DFT results

Q: What does r2SCAN give for Mg₁₆La₂Li [No. 160]?
A: The mass per unit volume is 2.38 g/cm^3, the energy above the convex hull of competing phases is 12 meV per atom, the crystal binding energy relative to isolated atoms is 2.02 eV per atom and the electronic density of states at the Fermi level N(E_F) is 0.51 per eV per atom.

Task: estimate the r2SCAN result for CoPd3 [Pm-3m].
Answer: mass per unit volume 11.03 g/cm^3, energy above the convex hull of competing phases 34 meV per atom and crystal binding energy relative to isolated atoms 4.25 eV per atom

Task: estimate the r2SCAN result for Mg₂SrSi₂O₇ [No. 15].
Answer: mass per unit volume 3.36 g/cm^3 and crystal binding energy relative to isolated atoms 6.00 eV per atom

Task: estimate the r2SCAN result for GaHf₂C [No. 194].
Answer: mass per unit volume 11.24 g/cm^3, energy above the convex hull of competing phases 20 meV per atom, crystal binding energy relative to isolated atoms 6.64 eV per atom and electronic density of states at the Fermi level N(E_F) 0.25 per eV per atom

Q: What does revTPSS give for InTi2O5 [P2/m]?
A: The mass per unit volume is 4.52 g/cm^3.

Task: estimate the r2SCAN result for Al₄Ba [No. 139].
Answer: mass per unit volume 3.45 g/cm^3, energy above the convex hull of competing phases -106 meV per atom, crystal binding energy relative to isolated atoms 3.56 eV per atom and electronic density of states at the Fermi level N(E_F) 0.23 per eV per atom
Experimentally, Al4Ba (I4/mmm) has a density of 3.54 g/cm³ (X-ray density).

Task: estimate the r²SCAN+rVV10 result for Sn₄AlInNa₂ [No. 9].
Answer: mass per unit volume 4.83 g/cm^3, energy above the convex hull of competing phases 8 meV per atom and crystal binding energy relative to isolated atoms 2.99 eV per atom

Q: What does r2SCAN give for CuPt-ordered GaAs₀.₅P₀.₅ [No. 160]?
A: The mass per unit volume is 4.74 g/cm^3, the energy above the convex hull of competing phases is 10 meV per atom and the crystal binding energy relative to isolated atoms is 3.46 eV per atom.

Task: estimate the r2SCAN result for W₂Ta₃B₁₂ [No. 166].
Answer: mass per unit volume 11.03 g/cm^3, energy above the convex hull of competing phases 66 meV per atom, crystal binding energy relative to isolated atoms 7.21 eV per atom and electronic density of states at the Fermi level N(E_F) 0.25 per eV per atom

Q: What does r2SCAN give for TiPtO₄ [No. 11]?
A: The mass per unit volume is 7.39 g/cm^3, the energy above the convex hull of competing phases is 52 meV per atom and the crystal binding energy relative to isolated atoms is 5.54 eV per atom.

Q: What does r2SCAN give for AlIn₂AgO₅ [No. 187]?
A: The mass per unit volume is 6.53 g/cm^3, the energy above the convex hull of competing phases is 30 meV per atom and the crystal binding energy relative to isolated atoms is 4.80 eV per atom.

Q: What does r2SCAN give for CoRh3O6 [R3]?
A: The mass per unit volume is 7.67 g/cm^3, the energy above the convex hull of competing phases is 31 meV per atom and the crystal binding energy relative to isolated atoms is 4.77 eV per atom.

Q: What does r2SCAN give for InIr₅Lu₂B₂ [No. 65]?
A: The mass per unit volume is 16.25 g/cm^3, the energy above the convex hull of competing phases is 142 meV per atom, the crystal binding energy relative to isolated atoms is 6.56 eV per atom and the electronic density of states at the Fermi level N(E_F) is 0.43 per eV per atom.

Task: estimate the LDA result for CoSc₆Te₂ [No. 189].
Answer: mass per unit volume 5.38 g/cm^3, energy above the convex hull of competing phases -22 meV per atom and electronic density of states at the Fermi level N(E_F) 1.32 per eV per atom

Task: estimate the r2SCAN result for alpha-GaO₂H.
Answer: mass per unit volume 5.18 g/cm^3, energy above the convex hull of competing phases -14 meV per atom and crystal binding energy relative to isolated atoms 4.41 eV per atom
As measured, it has a density of 5.23 g/cm³ (orthorhombic, 298 K).

Q: What does r2SCAN give for Re3CoOs [Ama2]?
A: The mass per unit volume is 19.56 g/cm^3, the crystal binding energy relative to isolated atoms is 7.10 eV per atom and the electronic density of states at the Fermi level N(E_F) is 0.573 per eV per atom.

Task: estimate the r2SCAN result for GaZn₂Nb [No. 123].
Answer: mass per unit volume 8.14 g/cm^3, energy above the convex hull of competing phases -24 meV per atom, crystal binding energy relative to isolated atoms 3.37 eV per atom and electronic density of states at the Fermi level N(E_F) 0.20 per eV per atom

Task: estimate the r2SCAN result for CoNi3Si8 [C2/m].
Answer: mass per unit volume 4.99 g/cm^3, crystal binding energy relative to isolated atoms 5.07 eV per atom and electronic density of states at the Fermi level N(E_F) 0.111 per eV per atom

Task: estimate the r2SCAN result for HgRa [No. 63].
Answer: mass per unit volume 8.58 g/cm^3, crystal binding energy relative to isolated atoms 1.45 eV per atom and electronic density of states at the Fermi level N(E_F) 0.718 per eV per atom

Q: What does LDA give for OsCu5AgBe3 [P4mm]?
A: The mass per unit volume is 9.96 g/cm^3, the energy above the convex hull of competing phases is 88 meV per atom and the electronic density of states at the Fermi level N(E_F) is 0.31 per eV per atom.

Q: What does r2SCAN give for CuHf [No. 8]?
A: The mass per unit volume is 11.98 g/cm^3, the crystal binding energy relative to isolated atoms is 5.27 eV per atom and the electronic density of states at the Fermi level N(E_F) is 0.71 per eV per atom.

Q: What does r²SCAN+rVV10 give for CdLiNaTe₂ [No. 156]?
A: The mass per unit volume is 4.70 g/cm^3 and the crystal binding energy relative to isolated atoms is 2.73 eV per atom.

Q: What does r2SCAN give for BiNaS₂ [No. 166]?
A: The mass per unit volume is 5.14 g/cm^3, the energy above the convex hull of competing phases is -95 meV per atom and the crystal binding energy relative to isolated atoms is 3.20 eV per atom.

Q: What does r2SCAN give for ZnFe₂W [No. 225]?
A: The mass per unit volume is 11.57 g/cm^3, the energy above the convex hull of competing phases is 134 meV per atom, the crystal binding energy relative to isolated atoms is 4.57 eV per atom and the electronic density of states at the Fermi level N(E_F) is 0.28 per eV per atom.